Simulation summary

Q: What does a learned potential, which relaxed it where DFT didn't give for rhombohedral HfGeTe3 (space group R-3, rhombohedral)?
A: The average atomic volume at the MLIP-relaxed geometry is 29.94 Å³/atom, the formation energy after relaxation with a machine-learned potential only is -0.498 eV/atom and the energy above the convex hull after relaxation with a machine-learned potential alone is 145 meV atom⁻¹.

Q: What does a learned potential, which relaxed it where DFT didn't give for GeO2 (space group P2/m)?
A: The average atomic volume at the MLIP-relaxed geometry is 10.95 Å³/atom, the formation energy after relaxation with a machine-learned potential only is -1.894 eV/atom and the energy above the convex hull after relaxation with a machine-learned potential alone is 112 meV atom⁻¹.

Task: estimate the the learned potential PET-OMat, at its own relaxed structure and not DFT's result for cubic neodymium rhodium lead boride (NdRh6PbB2) (space group Fm-3m, cubic).
Answer: average atomic volume at the MLIP-relaxed geometry 15.04 Å³/atom, formation energy after relaxation with a machine-learned potential only -0.429 eV/atom and energy above the convex hull after relaxation with a machine-learned potential alone 36 meV atom⁻¹

Q: What does a learned potential, which relaxed it where DFT didn't give for AlSeI (space group P3m1)?
A: The average atomic volume at the MLIP-relaxed geometry is 29.54 Å³/atom, the formation energy after relaxation with a machine-learned potential only is -0.913 eV/atom and the energy above the convex hull after relaxation with a machine-learned potential alone is 58 meV atom⁻¹.

Q: What does the learned potential PET-MAD, at its own relaxed structure and not DFT's give for tetragonal tantalum tungsten mercury arsenide (Ta2W6HgAs) (space group P4/nmm, tetragonal)?
A: The average atomic volume at the MLIP-relaxed geometry is 18.12 Å³/atom, the formation energy after relaxation with a machine-learned potential only is -0.078 eV/atom and the energy above the convex hull after relaxation with a machine-learned potential alone is 78 meV atom⁻¹.

Task: estimate the a learned potential, which relaxed it where DFT didn't result for KYSn (space group Pnma).
Answer: average atomic volume at the MLIP-relaxed geometry 34.51 Å³/atom, formation energy after relaxation with a machine-learned potential only -0.423 eV/atom and energy above the convex hull after relaxation with a machine-learned potential alone 166 meV atom⁻¹

Q: What does a learned potential, which relaxed it where DFT didn't give for La2Ti3Si2O13 (space group P1)?
A: The average atomic volume at the MLIP-relaxed geometry is 11.77 Å³/atom, the formation energy after relaxation with a machine-learned potential only is -3.390 eV/atom and the energy above the convex hull after relaxation with a machine-learned potential alone is 75 meV atom⁻¹.

Q: What does a learned potential, which relaxed it where DFT didn't give for Na4Fe2O5 (space group P-1)?
A: The average atomic volume at the MLIP-relaxed geometry is 14.17 Å³/atom, the formation energy after relaxation with a machine-learned potential only is -1.688 eV/atom and the energy above the convex hull after relaxation with a machine-learned potential alone is 74 meV atom⁻¹.